Mg3ZnSiGeO8 (P3m1)
functional: PBEsol
remark: doubtful
hole mass (harmonic mean over directions): 1.557 m_e

Pb2GeSiO8 (C2/m)
functional: r2SCAN
remark: doubtful
hole mass (harmonic mean over directions): 2.358 m_e

In2Al3Ga3As8 (C2)
functional: PBEsol
hole mass (harmonic mean over directions): 0.111 m_e
energy of mixing from InGa3As4 and InAl3As4 in the Amm2 structure: 2.072 meV/atom

La2Y2Sc3AlO12 (P-4)
functional: PBE
remark: doubtful
hole mass (harmonic mean over directions): 1.019 m_e

MgCdCo4O8 (F-43m)
functional: PBEsol+U
remark: doubtful
hole mass (harmonic mean over directions): 3.637 m_e

ordered InSe0.5S0.5 (R3m)
functional: PBE+D3(BJ)
hole mass (harmonic mean over directions): 0.209 m_e
shear modulus (Hill average): 15.94 GPa
Young's modulus (Hill average): 40.28 GPa
elastic constant C11: 69.51 GPa
elastic constant C12: 22.44 GPa

Hg3Mg3SeS5 (P31m)
functional: PBEsol
hole mass (harmonic mean over directions): 0.257 m_e
energy of mixing from HgMgS2 and HgMgSe2 in the P3m1 structure: -3.952 meV/atom

ordered SnS1.5Se0.5 (Cm), sheet, thickness 1 layer
functional: LDA
hole mass (harmonic mean over directions): 0.442 m_e

HfPtS4 (P2/m)
functional: PBE+D3(BJ)
hole mass (harmonic mean over directions): 0.575 m_e
shear modulus (Hill average): 25.67 GPa
Young's modulus (Hill average): 63.89 GPa
Poisson's ratio (Hill average): 0.244

monoclinic InSe, sheet, 3-layer stack
functional: LDA
hole mass (harmonic mean over directions): 0.829 m_e

WMoS2Se2 (Pm)
functional: r2SCAN+rVV10
hole mass (harmonic mean over directions): 0.793 m_e

Sn3S2Se4 (Cm)
functional: LDA
hole mass (harmonic mean over directions): 0.563 m_e
shear modulus (Hill average): 22.15 GPa
Young's modulus (Hill average): 55.79 GPa
Poisson's ratio (Hill average): 0.259

Zn6SeSTe4 (C222)
functional: PW91
hole mass (harmonic mean over directions): 0.196 m_e

Y2TaNbO8 (C2)
functional: PBEsol
hole mass (harmonic mean over directions): 1.797 m_e
shear modulus (Hill average): 72.90 GPa
Young's modulus (Hill average): 189.8 GPa
highest zone-centre vibration of the computed cell: 802.5 cm⁻¹
energy of mixing from YNbO4 and YTaO4 in the C2/c structure: 0.089 meV/atom
Poisson's ratio (Hill average): 0.302

zinc-blende ScN (F-43m)
functional: PBE
remark: doubtful
hole mass (harmonic mean over directions): 1.760 m_e

As2PN5 (Cm)
functional: PBEsol
hole mass (harmonic mean over directions): 1.466 m_e
shear modulus (Hill average): 80.28 GPa
Young's modulus (Hill average): 191.9 GPa
highest zone-centre vibration of the computed cell: 1012 cm⁻¹
energy of mixing from P3N5 and As3N5 in the Imm2 structure: 74.02 meV/atom
Poisson's ratio (Hill average): 0.195